formula	symmetry	system	method	result
(010)-oriented C6 Nb1 Zr5 surface	C2/m, no. 12	14.7 Å film	DFT-r2SCAN	mean NN distance 2.249 Å; distance between the top and bottom atomic planes of the slab 12.95 Å; minimum interatomic distance 2.117 Å
(11-20)-oriented Cd3 Mg1 S3 Se1 surface	P3m1, no. 156	4.1 Å film	DFT-HSE06	mean NN distance 2.445 Å; distance between the top and bottom atomic planes of the slab 2.746 Å; minimum interatomic distance 2.366 Å
(001)-oriented Nb1 Pt8 surface	I4/mmm, no. 139	3.9 Å film	DFT-r2SCAN	mean NN distance 2.632 Å; distance between the top and bottom atomic planes of the slab 2.316 Å; minimum interatomic distance 2.630 Å
BaSr2Au6	P6/mmm	(10-10) surface, 14.2 Å film	DFT-r2SCAN	mean NN distance 2.956 Å; distance between the top and bottom atomic planes of the slab 12.07 Å; minimum interatomic distance 2.734 Å
K2NaTiOF5	I4mm	(100) surface, 5.9 Å film	DFT-HSE06	mean NN distance 2.079 Å; distance between the top and bottom atomic planes of the slab 5.137 Å; minimum interatomic distance 1.695 Å
Mo2CoNi2Si4	P-3m1	(10-10) surface, 13.0 Å film	DFT-r2SCAN	mean NN distance 2.302 Å; distance between the top and bottom atomic planes of the slab 12.01 Å; minimum interatomic distance 2.202 Å
(001)-oriented Mo5 Nb6 Rh1 surface	Immm, no. 71	6.8 Å film	DFT-r2SCAN	mean NN distance 2.721 Å; distance between the top and bottom atomic planes of the slab 4.445 Å; minimum interatomic distance 2.694 Å
(100)-oriented Fe1 Ni8 Pt2 surface	C2/m, no. 12	12.3 Å film	DFT-PBEsol	mean NN distance 2.426 Å; distance between the top and bottom atomic planes of the slab 11.51 Å; minimum interatomic distance 2.369 Å
Nb4GeC2Sb	P-6m2	(11-20) surface, 6.5 Å film	DFT-r2SCAN	mean NN distance 2.276 Å; distance between the top and bottom atomic planes of the slab 5.801 Å; minimum interatomic distance 2.082 Å
SrPdCuAsSb	P4/nmm	(100) surface, 6.8 Å film	DFT-r2SCAN	mean NN distance 2.668 Å; distance between the top and bottom atomic planes of the slab 4.858 Å; minimum interatomic distance 2.418 Å
(100)-oriented Ce1 Cu1 O1 Te1 surface	P4/nmm, no. 129	8.1 Å film	DFT-PBEsol	mean NN distance 2.356 Å; distance between the top and bottom atomic planes of the slab 6.176 Å; minimum interatomic distance 2.160 Å
(010)-oriented Al1 Au4 Pd1 surface	Amm2, no. 38	6.0 Å film	DFT-PBEsol	mean NN distance 2.673 Å; distance between the top and bottom atomic planes of the slab 4.275 Å; minimum interatomic distance 2.591 Å
(001)-oriented Ca1 Ir1 Mg2 surface	Cmcm, no. 63	12.0 Å film	DFT-r2SCAN	mean NN distance 2.747 Å; distance between the top and bottom atomic planes of the slab 10.94 Å; minimum interatomic distance 2.661 Å
(10-10)-oriented HP-LaPdSn surface	-	6.6 Å film	DFT-r2SCAN	mean NN distance 2.892 Å; distance between the top and bottom atomic planes of the slab 5.221 Å; minimum interatomic distance 2.772 Å
(001)-oriented Mo8 Ta1 Ti3 surface	Immm, no. 71	9.5 Å film	DFT-r2SCAN	mean NN distance 2.594 Å; distance between the top and bottom atomic planes of the slab 7.948 Å; minimum interatomic distance 2.444 Å
(100)-oriented Nb8 Ta1 Ti2 surface	C2/m, no. 12	11.6 Å film	DFT-r2SCAN	mean NN distance 2.712 Å; distance between the top and bottom atomic planes of the slab 10.80 Å; minimum interatomic distance 2.622 Å
(100)-oriented Mg1 Rh2 Zn2 surface	P4/mbm, no. 127	3.4 Å film	DFT-r2SCAN	mean NN distance 2.516 Å; distance between the top and bottom atomic planes of the slab 2.848 Å; minimum interatomic distance 2.499 Å
PdNi2	Immm	(100) surface, 3.9 Å film	DFT-PBEsol	mean NN distance 2.403 Å; distance between the top and bottom atomic planes of the slab 2.663 Å; minimum interatomic distance 2.297 Å
CaTiF6	Fm-3m	(001) surface, 16.5 Å film	DFT-HSE06	mean NN distance 1.904 Å; distance between the top and bottom atomic planes of the slab 16.19 Å; minimum interatomic distance 1.763 Å
Hf4Sb2AsP	-	(11-20) film, about 8 Å thick, with N for the outermost P	DFT-PBEsol	mean NN distance 2.508 Å; out-of-plane distance between the outermost atoms 6.251 Å; d_NN between a substituted site and the rest of the film 2.112 Å
(110)-oriented Ca3 Se4 Sn1 surface	P4/mmm, no. 123	11.8 Å film	DFT-HSE06	mean NN distance 2.869 Å; distance between the top and bottom atomic planes of the slab 9.051 Å; minimum interatomic distance 2.716 Å
(110)-oriented Ru3 Ti5 surface	P4/mmm, no. 123	6.5 Å film	DFT-r2SCAN	mean NN distance 2.563 Å; distance between the top and bottom atomic planes of the slab 4.345 Å; minimum interatomic distance 2.539 Å
BeTl2GeTe4	I-42m	(001) surface, 9.8 Å film	DFT-HSE06	mean NN distance 2.759 Å; distance between the top and bottom atomic planes of the slab 10.22 Å; minimum interatomic distance 2.407 Å
Si2 Y1	-	(110) slab, about 8 Å thick, with Sc for the outermost Y	DFT-PBEsol	mean NN distance 2.529 Å; out-of-plane distance between the outermost atoms 6.833 Å; d_NN between a substituted site and the rest of the film 2.710 Å